Simulation summary

ordered Hg0.2Cd0.8Te (I-4) was studied in DFT (r2SCAN), where its theoretical density equals 6.06 g/cm3, its E_hull (compound itself excluded from the hull) equals 3 meV atom⁻¹ and its atomisation energy per atom equals 2.10 eV/atom. HgCd2Te3 (P3m1) was studied in r²SCAN+rVV10, where its compression modulus equals 43 GPa.